First-principles data

transition-state theory on RPBE//r2SCAN+rVV10 gives the reaction SiH4(g) → SiH3* + H* (dissociative adsorption) at the two atoms of one dimer (bare Si and bare Si) on otherwise H-saturated 3C-SiC(001)-2×1 slab (surface supercell of 1.52 nm²) (remark: r2SCAN+rVV10 missed its lab check on barriers) a decadic logarithm of the rate per available site in 1/s, from the gas phase over the barrier, at 1 Torr and 1100 °C of 1.7, a decadic logarithm of the rate per available site in 1/s, from the gas phase over the barrier, at 1 Torr and 1350 °C of 2.0 and a decadic logarithm of the rate per available site in 1/s, from the gas phase over the barrier, at 1 Torr and 1600 °C of 2.3.
r2SCAN+rVV10//rev-vdW-DF2 gives atomic Al adsorbed on Rh(100) (remark: the same calculation in rev-vdW-DF2 missed its lab check) a formation energy, Al(s) reference of -1.83 eV.
DD-PBE0 on r2SCAN geometries gives La_i in a-SiCN:H ([H] = 21 at.%) (+3 charge state, Fermi level at the middle of the gap, averaged over supercells using the most stable site in each) (remark: not checked against measurements; the glass is a bond-switching model; the guest binds to a flaw of the glass in some cells; the glass settled further in some cells) a solution energy relative to an isolated La atom of -4.73 eV.
DFT (r2SCAN) predicts that an O atom (bonded to 3 In and 1 Zn at 1.94 to 2.29 Å) in amorphous InGaZnO_x (In/Ga/Zn molar ratio 2/3/1) (quenched structure 3, no defects) (remark: such values missed their lab check; a learned potential made the glass) has a ¹⁷O QCC (C_Q) of 3.89 MHz and a quadrupole asymmetry parameter η of 0.14.
G0W0@ωB97X-D3(BJ)//ωB97X-D3(BJ) gives gaseous PdCpH (name: (cyclopentadienyl)hydridopalladium) (remark: not checked against measurements) a vertical ionization energy from occupied level 13 (counted from the HOMO, degenerate levels as one) of 26.8 eV.
DFT (r2SCAN) gives yttrium on the lanthanum site paired with the oxygen self-interstitial in hexagonal lanthanum oxide [P-3m1] (ground-state structure at each charge state q) (remark: not checked against measurements) a V_rel (q = 0) of 7.0 Å^3, a strain derivative of the formation energy in charge state 0 under tensile biaxial strain in the (001) plane of -10 meV/%, a minimum ∂E_form/∂ε over orientations, uniaxial tension along [100] with lateral relaxation, charge state 0 of -38 meV/% and a highest slope of formation energy vs. tensile strain among defect orientations, uniaxial stress along [100], charge 0 of 18 meV/%.
PBEsol on rescaled r2SCAN geometries predicts that triniobium aluminide (Nb3Al) [Pm-3n] (remark: not checked against measurements) has a bulk ballistic conductance per unit area along [010] at 300 K of 0.967 ×10¹⁵ S/m².
DFT (r2SCAN) gives an O atom (bonded to 3 In and 1 Ga; 2.62 Å from the defect) at an O vacancy holding two H (charge +2; as one H on metal and a hydroxyl; the missing O was bonded to 3 In and 1 Ga; nearest metals In at 2.1 Å, Ga at 2.2 Å, In at 2.2 Å, In at 2.5 Å and In at 3.4 Å) in amorphous In-Ga oxide (In:Ga = 3:1) (remark: not checked against measurements; a learned potential made the glass; without the cell's charged background, about 0.2 eV higher per unit of positive charge; with the core hole its sign may differ) an initial-state ΔBE(O 1s) vs. the O mean in the defect-free film of -0.17 eV and an O 1s binding energy shift in the initial-state approximation, relative to the same atom without the defect of 0.42 eV.